Simulation summary

With HSE06-D3(BJ)//r2SCAN+rVV10, we obtain for the etch step (*O)2SiF2 + HCl(g) + H2O(g) → (*O)SiClF2 + *OH + H2O(g) (HCl breaking the Si-O back bond, with H2O as the proton's relay) on OH-terminated α-quartz SiO2(0001) (geminal silanols, 9.7 OH/nm²) (1.44 nm² slab model) (remark: not checked against measurements; a proton is already shared or passed in the adsorbed state) an energy of co-adsorption of both molecules prior to reaction (exothermic negative) of -1.14 eV.
Calculations on an O vacancy (V_O) in ceria (CeO2) (total magnetic moment 0 μB for q = +2 and 1 μB for q = +1) with HISS (remark: such barriers missed their lab check, and real ones can be far lower) yield a Marcus barrier for electron capture in charge state +2 of 0.02 eV, a classical barrier for hole capture at charge state +1 (configuration-coordinate diagram) of 1.07 eV and a hole capture barrier from Marcus theory (initial charge state +1) of 1.03 eV.